DFT results

crystal & system & theory & remark & E$_{th}$ (thermochemical, 0 K) [eV] \\
\hline
WClBr$_{2}$⁺ + Br + 2e⁻ channel in electron ionization of gaseous WClBr$_{3}$ & - & ωB97M-V//ωB97X-D3(BJ) & not checked against measurements; a ground state's spin is unsure & 11.28 \\
dissociative attachment process e + CFClI → F⁻ + CClI in the gas phase & - & ωB97M-V//ωB97X-D3(BJ) & not checked against measurements & 0.96 \\
dissociative attachment process e + SnOF$_{2}$ → F⁻ + SnOF in the gas phase & - & B2GP-PLYP-D3(BJ)//ωB97X-D3(BJ) & not checked against measurements & 0.38 \\
gas-phase DI process e⁻ + CH$_{3}$CF=CH$_{2}$ → 2e⁻ + CH$_{2}$CFCH$_{2}$⁺ + H & parent molecule: 2-fluoropropene & CCSD(T)//ωB97X-D3(BJ) & - & 12.32 \\
the gas-phase dissociative electron attachment e⁻ + [Al(NMe2)3]2 → Al(NMe2)3⁻ + Al(NMe2)3 & - & PBE0-D3(BJ)//ωB97X-D3(BJ) & not checked against measurements & 2.15 \\
gas-phase dissociative electron attachment e⁻ + Mo(C2Me2)(CO)4 → Mo(C2Me2)(CO)3⁻ + CO & C2Me2: 2-butyne & B2GP-PLYP-D3(BJ)//ωB97X-D3(BJ) & not checked against measurements & -0.02 \\
RuO$_{2}$(OH)⁺ + OH⁻ channel in the electron-impact ion-pair dissociation of gas-phase RuO$_{2}$(OH)$_{2}$ & - & CCSD(T)//ωB97X-D3(BJ) & not checked against measurements; some of this molecule's thresholds have a large triples correction & 10.91 \\
gas-phase dissociative ionization e⁻ + Si(O)Me2 → SiMe2 + O⁺ + 2 e⁻ & - & CCSD(T)//ωB97X-D3(BJ) & not checked against measurements & 20.04 \\